Computed values

4H-silicon carbide, phosphorus-vacancy pair (P_C–v_Si), 4H polytype, charge -3, C3v symmetry, atom: the defect's P, with 3 Si as neighbours
functional: r2SCAN
highest local vibrational mode (LVM) frequency with only this atom allowed to move: 423 cm-1
single-atom vibrational frequency along the axis of intermediate stiffness with all other atoms frozen: 421 cm-1
Einstein wavenumber along the softest principal axis (all other atoms fixed): 327 cm-1

wurtzite aluminum nitride, boron-carbon pair (B_Al–C_N), charge -1, Cs symmetry, atom: the defect's B, with 1 C and 3 N as neighbours
functional: r2SCAN
highest local vibrational mode (LVM) frequency with only this atom allowed to move: 730 cm-1
single-atom vibrational frequency along the axis of intermediate stiffness with all other atoms frozen: 551 cm-1
Einstein wavenumber along the softest principal axis (all other atoms fixed): 505 cm-1